{"formula": "InGaZnO4 (amorphous)", "case": "O atom (bonded to 3 In and 1 Ga; 3.28 Å from the defect) at an O vacancy (charge +2; the missing O was bonded to 2 In, 1 Ga and 1 Zn; nearest metals In at 2.3 Å, In at 2.3 Å, Zn at 2.5 Å, Ga at 2.9 Å and Ga at 3.2 Å)", "xc": "LAK on r2SCAN geometries", "remark": "such values missed their lab check; a learned potential made the glass", "quadrupole coupling C_Q of ¹⁷O [MHz]": 1.68}